DFT results

When a C atom (in a molecule with no bond to the surface; bonded to O and 2 C; one of 2 alike) of intact adsorbed hexafluoroacetylacetone (enol) on amorphous SiO2 surface at a coverage of 4.1 OH per nm² (coverage 0.69 × 10¹⁴ cm⁻²) is calculated with r2SCAN ΔSCF on r2SCAN+rVV10 geometries (remark: not checked against measurements; one small patch, and a learned potential made the glass; the surface is metastable, as it has a lower form), the core-level C 1s binding-energy shift (relative to C bonded to O and 2 C in gaseous Hhfac, a mean over 2 such atoms) is -0.67 eV, the initial-state part of the C 1s shift (relative to C bonded to O and 2 C in gaseous Hhfac, a mean over 2 such atoms) is 0.14 eV and the final-state (screening) part of the C 1s shift (relative to C bonded to O and 2 C in gaseous Hhfac, a mean over 2 such atoms) is -0.81 eV.
When a free-standing [110] NW (diameter 0.93 nm) of tetragonal AlTi (P4/mmm) (indexed on the four-atom cell, periodic unit of 12 atoms (Al6Ti6), 300 K, current along the nanowire) is calculated with RPBE on rescaled r2SCAN geometries (remark: not checked against measurements; a lower magnetic state may have been missed), the ballistic conductance is 3.50 G₀, the ballistic conductance per cross-sectional area is 0.387 ×10¹⁵ S/m², the ratio to the bulk's ballistic conductance per area is 0.459, the ratio to the bulk's conductivity (at the same constant relaxation time) is 0.184 and the share of the ballistic conductance in the better-conducting spin channel is 50 %.
When the recoil ejection of MoH from the surface of H/Mo(110) at a coverage of 10.7 atoms/nm² (whole MoH group kicked away from the surface along its normal, ligands shared with neighbours included, 10 Mo-Mo, 2 Mo-H and 2 H-Mo surface bonds, Mo 1.06 Å below the topmost atom, 0.84 nm² slab cell at 0 K, single trajectory, 8.915 eV recoil, fragment = kicked atoms and clinging ligands, less whatever has broken away) is calculated with r2SCAN molecular dynamics, the kinetic energy of the departing fragment along the normal (at 132.98 fs) is 1.05 eV, the kinetic energy of the departing fragment along the normal (at 170.59 fs) is 0.74 eV and the kinetic energy of the departing fragment along the normal (at 207.7 fs) is 0.62 eV.
We ran r2SCAN on an O vacancy with 2 N in place of 2 O beside it near the interface of amorphous Al2O3 on amorphous InGaZnO4 (within non-crystalline Al2O3, 0.4 Å from interface no. 2) (remark: one site in one model; includes a wider rearrangement of the stack; a lower state of another sort isn't counted; an unsure charge correction; a lower structure may be missing; involves a charge at which two N have bonded as N2 or its anion; not checked against measurements) and found that its passivation reaction energy (negative if exothermic) exchanging atoms with N2 molecules and O2 molecules (Fermi level at mid-gap of amorphous InGaZnO4) is 5.55 eV.
We ran r2SCAN+rVV10 on polar Pca2₁ HfO2 with cation-site fractions of 3.12% Al and 3.12% V (fully relaxed at zero stress, one Hf30AlVO64 special quasirandom structure, uniform switching path that exchanges the polar and spacer layers) (remark: not checked against measurements) and found that its switching barrier is 51.0 meV per formula unit, its energy of the reversed state relative to the start, with the dopants left in place is -3.0 meV per formula unit and its spontaneous polarization (half the charge switched along c) is 47.4 μC/cm².
We ran r2SCAN on an O atom (bonded to 2 In and 2 Zn; 3.08 Å from the defect) at interstitial H (charge -1; as H on metal; nearest metals In at 1.9 Å, In at 2.0 Å, In at 3.0 Å, Zn at 3.5 Å and Zn at 3.6 Å) in amorphous mixed oxide of indium, gallium and zinc in the atomic proportions 2:1:3 (remark: not checked against measurements; a learned potential made the glass; usually not the lowest form at this charge; includes a lasting rearrangement of the glass; without the cell's charged background, about 0.2 eV higher per unit of positive charge; with the core hole its sign may differ) and found that its initial-state O 1s binding-energy shift (relative to its element's mean in the defect-free film) is -0.13 eV and its initial-state O 1s binding-energy shift (relative to the same atom without the defect) is -0.12 eV.
When a Ga atom (bonded to 4 O at 1.82 to 1.89 Å) (the highest in coupling of 5 such) in amorphous indium gallium oxide with an atomic In:Ga ratio of 1:5 (undefected host, quenched structure no. 6) is calculated with LAK on r2SCAN geometries (remark: such values missed their lab check; a learned potential made the glass), the quadrupole coupling C_Q of ⁷¹Ga is 11.6 MHz.
We ran TASK on a near-interface H-decorated C_Si defect in the polar-face SiO2/4H-SiC stack (4H-SiC(000-1) C-face/SiO2, interface no. 2, 1.4 Å on the semiconductor side) (remark: one site in one model; includes a wider rearrangement of the stack; its depth differs with its charge; the same calculation in HSE06 missed its lab check) and found that its transition level above valence band of 4H-SiC (+3/+1) is 0.03 eV.
When an Al atom (bonded to 3 O at 1.81 to 1.83 Å and 1 Mo at 2.70 Å; 2.3 Å into the amorphous Al2O3 from the electrode's outer plane) in a stack of amorphous Al2O3 sandwiched between two Mo(110) electrodes is calculated with r2SCAN ΔSCF (remark: atoms' shifts narrowly missed their lab check; one small model of the interface; the stack has a lower, rebuilt form; the shift's zero is unsure by a few tenths of an eV; the frozen core made Al's shifts 12% off in test molecules), the core-level Al 2p binding-energy shift (relative to the mean line 3 to 5.5 Å from the metal in the amorphous Al2O3) is -1.36 eV.
When diffusion of the pair of substitutional Sn and a vacancy on Al sites along the (211) twin boundary in θ-CuAl2 is calculated with r2SCAN (remark: not checked against measurements; a lower path may exist), the migration barrier (along [01-1]) is 1.07 eV, the migration barrier (in the plane, perpendicular to [01-1]) is 1.07 eV, the migration barrier in the easiest direction minus the bulk's is 0.28 eV and the migration barrier in the easiest direction minus the bulk's, plus the segregation energy is -0.50 eV.
We ran r2SCAN on the Al-Be pair (AlGa–BeGa) in wurtzite GaN (charge 0, Cs symmetry, local vibrational mode: the 2nd highest of 8) (remark: may lie within the host's longitudinal optical band) and found that its share of the mode's kinetic energy (on the defect's Be) is 0.40, its share of the mode's kinetic energy (on an N 1.73 Å from the defect's Be) is 0.11, its share of the mode's kinetic energy (on an N 1.72 Å from the defect's Be, the higher in share of 2 such) is 0.08, its share of the mode's kinetic energy (on an N 1.72 Å from the defect's Be, the lower in share of 2 such) is 0.08 and its angle of the motion from the c axis (for the defect's Be) is 90 degrees.
We ran PBE0-D3(BJ)/SMD//B3LYP-D4 with 12 explicit outer waters on the reaction of [NbO(OH)3(H2O)2] with C10H16N2O8 in water to give [NbO(C10H13N2O8)(H2O)] and 4 H2O (ligand, in any protonation state: ethylenediaminetetraacetate) (remark: not checked against measurements, and ωB97M-V/SMD's mean absolute error on binding constants is 2.5 log units) and found that its log10 of the equilibrium constant at 25 °C is 11.4.